Computed values

DLPNO-CCSD(T)/CBS//B3LYP-D4 plus ωB97M-V/SMD solvation run on oxidation by aqueous H₂O₂ of the Si–Si bond in silicon modeled as a SiH(OH)₂–SiH₃ cluster, 3 further explicit waters, etchant at 1 mol/L, a second alternative to the lowest path found, multistep oxidation (remark: this method missed its lab check) finished: activation free energy at 25 °C (largest rise from the reactants or any earlier minimum) = 99.3 kJ mol⁻¹
PBE0-D3(BJ)/SMD//B3LYP-D4 run on the aqueous cleavage of the Si-H bond of Si(SiH3)3-H (a cluster model of silicon) by HF, 2 further explicit waters, etchant at 1 mol/L, associative path (remark: this method missed its lab check) finished: activation free energy at 25 °C (largest rise from the reactants or any earlier minimum) = 125.5 kJ mol⁻¹, log10(k_Eyring/s⁻¹) per bond at 25 °C with 1 mol/L etchant = -9.2